Computed values

compound & symmetry & case & functional & remark & result \\
\hline
diamond cubic Si & - & C-Ga pair (Cᵢ–Ga_Si), net magnetization 1 μB (q = 0), 0 μB (q = -1), metastable geometry for q = -1 & hybrid DFT (HSE06) & - & transition level above valence band (0/-1) 1.04 eV; transition level below conduction band (0/-1) 0.10 eV \\
Cl-for-Bi substitution in a freestanding monolayer of BiOCl & - & - & r2SCAN+rVV10 & one charge is never the lowest in HSE06 (negative U); such values missed their lab check & transition level above valence band (+2/+1) 0.29 eV; transition level below conduction band (+2/+1) 2.91 eV; transition level relative to the vacuum level (+2/+1) -7.42 eV; transition level above valence band (+1/0) 0.09 eV; transition level below conduction band (+1/0) 3.10 eV; transition level relative to the vacuum level (+1/0) -7.62 eV \\
β-Si3N4 & P63/m & interstitial H next to interstitial H, in its lowest form at each charge & DD-r2SCAN & the pair may not be bound; not checked against measurements & transition level above valence band (0/-2) 5.75 eV; pressure coefficient of the transition level's height above the valence band (0/-2) 21 meV/GPa; pressure coefficient of the transition level's depth below the conduction band (0/-2) -7 meV/GPa \\
HfZrO4 & Cmmm & Sb on Hf's site & hybrid DFT (HSE06) & the host's gap may be too narrow; this method missed its lab check & transition level above valence band (+1/-1) 3.46 eV; transition level below conduction band (+1/-1) 1.85 eV \\